According to PBE, artroeite (H2PbAlO2F3) (-1.2% biaxial strain parallel to (001)) has a calculated energy band gap of 4.5 eV.

At the PBEsol level, Pb3C5 (space group Cm) shows a calculated energy band gap of 0.0 eV.

At the HSE06 level, SrNiOTe (space group #63) shows a calculated energy band gap of 0.0 eV.

At the PBEsol level, FeNiB (space group #46) (-2.4% axial strain in the [010] direction) shows a calculated energy band gap of 0.0 eV.